* clean (100) surface of TiN, reaction C3H7O* + H2 → iPrOH + H* at a full inhibitor layer of isopropanol (bound by iPrOH → C3H7O* + ½ H2; 5.0 per nm²), in-plane cell area 1.78 nm²: r2SCAN+rVV10 (remark: this method missed its lab check on layers' densities and losses; the reference surface relaxed to a lower form) saddle-point energy relative to the isolated reactants 0.69 eV, largest Ea from a path minimum 0.64 eV, reaction energy with the products still adsorbed, referenced to the separated reactants 0.64 eV, overall reaction energy, separated reactants to separated products 1.73 eV, E_des of the gaseous product 1.09 eV
* bare amorphous HfO2 surface, bis(cyclopentadienyl)ruthenium adsorbed, in-plane cell area 1.19 nm²: transition-state theory on optB88-vdW//r2SCAN+rVV10 (remark: not checked against measurements; one patch of a glass that a learned potential made) Arrhenius E_des for intact molecular desorption at 250 °C 1.02 eV, log10 of the first-order rate constant for molecular desorption in s⁻¹ at 150 °C 4.5, log10 of the first-order rate constant for molecular desorption in s⁻¹ at 250 °C 6.9, log10 of the first-order rate constant for molecular desorption in s⁻¹ at 350 °C 8.4, log10 of the first-order rate constant for molecular desorption in s⁻¹ at 450 °C 9.5
* amorphous SiO2 with 4.1 OH per nm², reaction C4H11O2Si* + H2 → C4H12O2Si + H* at a full inhibitor layer of butyltrihydroxysilane (bound by Si(nBu)(OH)3 + H* → SiC4H11O2* + H2O; 2.8 per nm²), 1.45 nm² cell, gas at 10 Pa: transition-state theory on HSE06-D3(BJ)//r2SCAN+rVV10 (remark: r2SCAN+rVV10 missed its lab check on layers' densities and losses; one patch of a glass that a learned potential made; the slab has a lower form) log10 of the net turnover frequency in s⁻¹ at 150 °C, neglecting competing reactions -28.1, log10 of the net turnover frequency in s⁻¹ at 250 °C, neglecting competing reactions -22.2, log10 of the net turnover frequency in s⁻¹ at 350 °C, neglecting competing reactions -18.2, log10 of the net turnover frequency in s⁻¹ at 450 °C, neglecting competing reactions -15.3
* bare tungsten(110), reaction LaCp3 → C15H14La* + H* (by C-H scission; LaCp3 = tris(cyclopentadienyl)lanthanum) at a full inhibitor layer of butanethiol (bound by BuSH → C4H9S* + ½ H2; 6.1 per nm²), in-plane cell area 1.48 nm²: rev-vdW-DF2//r2SCAN+rVV10 (remark: not checked against measurements; from a constrained structure, not a true saddle; the inhibitors move aside, over an unknown barrier) saddle-point energy relative to the isolated reactants 7.12 eV, Ea from the adsorbed state 7.66 eV, transition-state destabilization by the inhibitor (positive if raised), inhibited minus uninhibited surface at their respective best sites 10.08 eV
* bare ruthenium(10-10), MoCl5 adsorbed on a full inhibitor layer of (dimethylamino)trimethylsilane (bound by SiMe3(NMe2) → SiC5H14N* + ½ H2; 2.2 per nm²), less one molecule per cell,, in-plane cell area 0.92 nm²: transition-state theory on optB88-vdW//r2SCAN+rVV10 (remark: not checked against measurements; its electronic state is in doubt; r2SCAN+rVV10's magnetism here may be an artefact; the inhibitors move aside, over an unknown barrier; with estimated vibrations) Arrhenius E_des for intact molecular desorption at 400 °C 5.74 eV, log10 of the first-order rate constant for molecular desorption in s⁻¹ at 250 °C -36.2, log10 of the first-order rate constant for molecular desorption in s⁻¹ at 400 °C -23.9, log10 of the first-order rate constant for molecular desorption in s⁻¹ at 550 °C -16.1
* bare copper(100), tricarbonyl(trimethylenemethane)ruthenium adsorbed on a full inhibitor layer of aniline (bound by aniline → C6H6N* + ½ H2; 3.9 per nm²), less one molecule per cell,, in-plane cell area 1.01 nm²: r2SCAN+rVV10 shortest hydrogen–carbon distance, from the molecule to an inhibitor 2.58 Å, Δz of the precursor's Ru from the undisturbed layer's top heavy atom, positive above it 0.9 Å, net QTAIM (Bader) charge of the adsorbed species -0.03 e